Compound, Space group, Case, Method, Remark, Result
tetragonal InZnAu2Ba, I-4m2, -, DFT (r2SCAN), -, magnitude of C_Q(Au) 179 MHz; Au NQR frequency ν_NQR (highest line) 97.1 MHz
In0.5Al0.5P/In0.0625Al0.9375As0.9375P0.0625 on GaAs(110), -, -, HSE06+SOC, -, CBM of In0.0625Al0.9375As0.9375P0.0625 relative to In0.5Al0.5P -0.070 eV
amorphous Al0.8Tm0.2O1.5/GaAs stack, -, -, DFT (r2SCAN), a learned potential made the glass; this method failed its lab check, insulator mass density ρ 4.412 g/cm3; high-frequency dielectric constant of the insulator 2.915
GdWO4Br, P-1, at 300 K, DFT (r2SCAN), -, lattice contribution to the thermal conductivity 1.0 W m-1 K-1; monoisotopic lattice thermal conductivity 1.1 W m-1 K-1; κ_lat (grain size 100 nm) 0.92 W m-1 K-1; phononic thermal diffusivity 0.58 mm²/s; heat-capacity-weighted anharmonic linewidth (% of frequency) 3.4